Calculated properties

Formula & Method & Remark & Result \\
\hline
Pt$_2$Ge(10$\bar{1}$1) [P$\bar{6}$2m] covered by NbP(001) [I4$_1$md] & r2SCAN+rVV10 & the work of separation and contact potential missed their lab checks & work of separation 2.85 J m⁻²; contact potential difference Φ(NbP) − Φ(Pt$_2$Ge) -0.54 eV \\
CuRhO$_2$(10$\bar{1}$4) [R$\bar{3}$m] covered by RbHgF$_3$(100) [Pm$\bar{3}$m] & r2SCAN+rVV10 & - & work of separation 0.82 J m⁻²; interface dipole Δ -0.73 eV \\
InP(110) [F$\bar{4}$3m] covered by Mo$_2$C(010) [Pbcn] & r2SCAN+rVV10 & this method failed a lab check: work of separation & work of separation 2.34 J m⁻² \\
P6/mmm ZrB2(11-20) on P42/mbc PdSe(110) & r2SCAN+rVV10 & this method failed a lab check: work of separation & work of separation 1.46 J m⁻² \\
Y$_3$Al$_5$O$_{12}$(110) [Ia$\bar{3}$d] covered by Nb(110) [Im$\bar{3}$m] & r2SCAN+rVV10 & this method failed a lab check: work of separation & work of separation 1.98 J m⁻² \\
PrCd(111) [Pm$\bar{3}$m] covered by W$_2$C(010) [Pbcn] & r2SCAN+rVV10 & - & work of separation 3.42 J m⁻²; shortest interatomic distance across the interface 2.55 Å; contact potential difference Φ(W$_2$C) − Φ(PrCd) 1.87 eV \\
PtS(100) [P4$_2$/mmc] covered by YSF(0001) [P6$_3$/mmc] & r2SCAN+rVV10 & - & work of separation 0.46 J m⁻² \\
GdVO$_4$(110) [I4$_1$/amd] covered by 6H SiC(0001)B & r2SCAN+rVV10 & - & work of separation 1.44 J m⁻²; shortest interatomic distance across the interface 1.65 Å; interface dipole Δ 0.01 eV \\
BaI$_2$(100) [Pnma] covered by SrBi$_2$Ta$_2$O$_9$(100) [Cmc2$_1$] & r2SCAN+rVV10 & - & work of separation 0.41 J m⁻² \\
Cu$_3$NbS$_4$(100) [P$\bar{4}$3m] covered by SrTiO$_3$(100) [Pm$\bar{3}$m] & r2SCAN+rVV10 & - & work of separation 0.74 J m⁻²; interface dipole Δ -2.21 eV \\
6H SiC(0001)B covered by ZrO$_2$(111) [Fm$\bar{3}$m] & r2SCAN+rVV10 & - & work of separation 1.28 J m⁻²; shortest interatomic distance across the interface 1.68 Å; interface dipole Δ -1.84 eV \\
ThO$_2$(110) [Fm$\bar{3}$m] covered by Sr$_2$In$_2$O$_5$(100) [Ima2] & r2SCAN+rVV10 & - & work of separation 1.72 J m⁻²; interface dipole Δ -0.73 eV \\